initially bare Al(100), then modified (added F: 18.9 per nm²), recoil ejection of F from the surface, kick along the outward normal to the F atom, which has 1 F-Al bond to the surface and lies 0.01 Å below the highest atom, 1.27 nm² cell at 0 K, one trajectory after a recoil of 9.075 eV
functional: r²SCAN molecular dynamics
maximum restoring force on the F atom: 3.99 eV/Å
upward shift of the fluorine atom where the force is largest: 0.71 angstrom
exit angle relative to the surface normal as the fluorine breaks free: 29 degrees
lateral KE of the ejected F as it comes clear: 0.44 eV
instantaneous kinetic energy of the substrate atoms as the F breaks clear: 0.60 eV
largest slab-atom displacement at the moment the ejected F comes clear: 0.63 angstrom